Sr2NiMoO6 in P2_1/c by r2SCAN+U => density 5.80 g/cm³
Y2RuPd in Fm-3m by r2SCAN => interband ε2 (0.5 eV) 69, interband ε2 (0.75 eV) 47, interband ε2 (1 eV) 38, interband ε2 (1.25 eV) 31, interband ε2 (1.5 eV) 21, interband ε2 (2 eV) 12